PtGeS4 (P2/m, #10) by r2SCAN+rVV10 → principal EFG component Vzz at the Ge site -3.52 ×10²¹ V/m², EFG asymmetry parameter η at the Ge site 0.59, absolute value of the nuclear quadrupole coupling constant of germanium 16.7 MHz, maximum germanium nuclear quadrupole resonance (NQR) frequency 2.70 MHz
PbSrLi2I6 (R3, #146) by r2SCAN+rVV10 → principal EFG component Vzz at the Sr site 1.26 ×10²¹ V/m², EFG asymmetry parameter η at the Sr site 0.00, absolute value of the nuclear quadrupole coupling constant of strontium 9.28 MHz, maximum strontium nuclear quadrupole resonance (NQR) frequency 1.55 MHz, principal EFG component Vzz at the Pb site 2.36 ×10²¹ V/m², EFG asymmetry parameter η at the Pb site 0.00
Ga2ZnCuY (I-4m2, #119) by r2SCAN meta-GGA → principal EFG component Vzz at the Y site 3.01 ×10²¹ V/m², EFG asymmetry parameter η at the Y site 0.00, principal EFG component Vzz at the Cu site -1.06 ×10²¹ V/m², EFG asymmetry parameter η at the Cu site 0.00, absolute value of the nuclear quadrupole coupling constant of copper 5.65 MHz, maximum copper nuclear quadrupole resonance (NQR) frequency 2.82 MHz
Tl3BO3 (P6_3/m, #176) by r2SCAN meta-GGA → principal EFG component Vzz at the Tl site -16.8 ×10²¹ V/m², EFG asymmetry parameter η at the Tl site 0.29, principal EFG component Vzz at the B site 2.64 ×10²¹ V/m², EFG asymmetry parameter η at the B site 0.00, absolute value of the nuclear quadrupole coupling constant of boron 2.60 MHz, maximum boron nuclear quadrupole resonance (NQR) frequency 1.30 MHz
BiSn2In9 (P4/mmm, #123) by r2SCAN meta-GGA → principal EFG component Vzz at the Bi site 9.20 ×10²¹ V/m², EFG asymmetry parameter η at the Bi site 0.00, absolute value of the nuclear quadrupole coupling constant of bismuth 93.8 MHz, maximum bismuth nuclear quadrupole resonance (NQR) frequency 15.6 MHz
Sn2Al4Ac3 (C2/m, #12) by r2SCAN meta-GGA → principal EFG component Vzz at the Sn site -6.93 ×10²¹ V/m², EFG asymmetry parameter η at the Sn site 0.00
Pt6Y2Ge (C2/m, #12) by r2SCAN meta-GGA → principal EFG component Vzz at the Y site 2.45 ×10²¹ V/m², EFG asymmetry parameter η at the Y site 0.05, principal EFG component Vzz at the Ge site -8.44 ×10²¹ V/m², EFG asymmetry parameter η at the Ge site 0.20, absolute value of the nuclear quadrupole coupling constant of germanium 40.0 MHz, maximum germanium nuclear quadrupole resonance (NQR) frequency 6.65 MHz
Sr2TiMoO6 (Pmmm) by r2SCAN+U → principal EFG component Vzz at the Sr site -1.01 ×10²¹ V/m², EFG asymmetry parameter η at the Sr site 0.18, absolute value of the nuclear quadrupole coupling constant of strontium 7.46 MHz, maximum strontium nuclear quadrupole resonance (NQR) frequency 1.24 MHz, principal EFG component Vzz at the Ti site 2.30 ×10²¹ V/m², EFG asymmetry parameter η at the Ti site 0.77
Ga8Rh2Co (C2/m, #12) by r2SCAN meta-GGA → principal EFG component Vzz at the Co site -2.65 ×10²¹ V/m², EFG asymmetry parameter η at the Co site 0.98, absolute value of the nuclear quadrupole coupling constant of cobalt 26.9 MHz, maximum cobalt nuclear quadrupole resonance (NQR) frequency 5.16 MHz, principal EFG component Vzz at the Rh site -2.15 ×10²¹ V/m², EFG asymmetry parameter η at the Rh site 1
LaPd10Cu2 (Fmmm) by r2SCAN meta-GGA → principal EFG component Vzz at the Cu site 1.84 ×10²¹ V/m², EFG asymmetry parameter η at the Cu site 0.23, absolute value of the nuclear quadrupole coupling constant of copper 9.79 MHz, maximum copper nuclear quadrupole resonance (NQR) frequency 4.94 MHz
Ca2Au2Al (C2/m) by r2SCAN meta-GGA → principal EFG component Vzz at the Al site 1.69 ×10²¹ V/m², EFG asymmetry parameter η at the Al site 0.02, absolute value of the nuclear quadrupole coupling constant of aluminum 5.99 MHz, maximum aluminum nuclear quadrupole resonance (NQR) frequency 1.80 MHz
C8H11NO2S (P-1, #2) by r2SCAN+rVV10 → principal EFG component Vzz at the N site -10.2 ×10²¹ V/m², EFG asymmetry parameter η at the N site 0.34, absolute value of the nuclear quadrupole coupling constant of nitrogen 5.06 MHz, maximum nitrogen nuclear quadrupole resonance (NQR) frequency 4.22 MHz, principal EFG component Vzz at the S site 3.76 ×10²¹ V/m², EFG asymmetry parameter η at the S site 0.40
ZnMnSnO4 (P4122) by r2SCAN+U → principal EFG component Vzz at the Zn site 1.97 ×10²¹ V/m², EFG asymmetry parameter η at the Zn site 1, absolute value of the nuclear quadrupole coupling constant of zinc 5.80 MHz, maximum zinc nuclear quadrupole resonance (NQR) frequency 1.54 MHz, principal EFG component Vzz at the Mn site -1.28 ×10²¹ V/m², EFG asymmetry parameter η at the Mn site 0.68
Cu2YCa (Amm2, #38) by r2SCAN meta-GGA → principal EFG component Vzz at the Ca site -0.60 ×10²¹ V/m², EFG asymmetry parameter η at the Ca site 0.80, absolute value of the nuclear quadrupole coupling constant of calcium 0.593 MHz, maximum calcium nuclear quadrupole resonance (NQR) frequency 0.119 MHz, principal EFG component Vzz at the Y site 3.59 ×10²¹ V/m², EFG asymmetry parameter η at the Y site 0.76
Cs2ThB2O6 (R-3m, #166) by r2SCAN meta-GGA → principal EFG component Vzz at the O site -5.95 ×10²¹ V/m², EFG asymmetry parameter η at the O site 0.75, absolute value of the nuclear quadrupole coupling constant of oxygen 3.68 MHz, maximum oxygen nuclear quadrupole resonance (NQR) frequency 1.02 MHz
Rb3SeI (Pnma) by r2SCAN+rVV10 → principal EFG component Vzz at the Se site 2.77 ×10²¹ V/m², EFG asymmetry parameter η at the Se site 0.50, principal EFG component Vzz at the I site 4.54 ×10²¹ V/m², EFG asymmetry parameter η at the I site 0.85, absolute value of the nuclear quadrupole coupling constant of iodine 75.6 MHz, maximum iodine nuclear quadrupole resonance (NQR) frequency 20.5 MHz
URb2O2S2 (C2/m, #12) by r2SCAN+rVV10 → principal EFG component Vzz at the Rb site -1.20 ×10²¹ V/m², EFG asymmetry parameter η at the Rb site 0.41, absolute value of the nuclear quadrupole coupling constant of rubidium 3.86 MHz, maximum rubidium nuclear quadrupole resonance (NQR) frequency 1.98 MHz, principal EFG component Vzz at the U site 49.6 ×10²¹ V/m², EFG asymmetry parameter η at the U site 0.66
PaYNa2Te4 (P2/m, #10) by r2SCAN+rVV10 → principal EFG component Vzz at the Y site -0.50 ×10²¹ V/m², EFG asymmetry parameter η at the Y site 0.58
GaAlS3 (P21/m) by r2SCAN+rVV10 → principal EFG component Vzz at the Ga site 10.7 ×10²¹ V/m², EFG asymmetry parameter η at the Ga site 0.71, absolute value of the nuclear quadrupole coupling constant of gallium 44.2 MHz, maximum gallium nuclear quadrupole resonance (NQR) frequency 23.9 MHz, principal EFG component Vzz at the Al site 2.46 ×10²¹ V/m², EFG asymmetry parameter η at the Al site 0.21
Pu3YTe4 (Cmmm, #65) by r2SCAN+rVV10 → principal EFG component Vzz at the Y site -0.59 ×10²¹ V/m², EFG asymmetry parameter η at the Y site 0.60
YIr5Si2 (Immm) by r2SCAN meta-GGA → principal EFG component Vzz at the Y site 4.88 ×10²¹ V/m², EFG asymmetry parameter η at the Y site 0.39, principal EFG component Vzz at the Si site 3.70 ×10²¹ V/m², EFG asymmetry parameter η at the Si site 0.61
Ni2Y3Si4 (C2/m, #12) by r2SCAN meta-GGA → principal EFG component Vzz at the Ni site 2.37 ×10²¹ V/m², EFG asymmetry parameter η at the Ni site 0.17, absolute value of the nuclear quadrupole coupling constant of nickel 9.29 MHz, maximum nickel nuclear quadrupole resonance (NQR) frequency 4.67 MHz
SnPt2Mg2 (Immm, #71) by r2SCAN meta-GGA → principal EFG component Vzz at the Mg site -0.92 ×10²¹ V/m², EFG asymmetry parameter η at the Mg site 0.73, absolute value of the nuclear quadrupole coupling constant of magnesium 4.41 MHz, maximum magnesium nuclear quadrupole resonance (NQR) frequency 1.22 MHz, principal EFG component Vzz at the Sn site 30.7 ×10²¹ V/m², EFG asymmetry parameter η at the Sn site 0.55
Ba(OH)I (Pnma) by r2SCAN+rVV10 → principal EFG component Vzz at the I site -2.99 ×10²¹ V/m², EFG asymmetry parameter η at the I site 0.17, absolute value of the nuclear quadrupole coupling constant of iodine 49.7 MHz, maximum iodine nuclear quadrupole resonance (NQR) frequency 14.8 MHz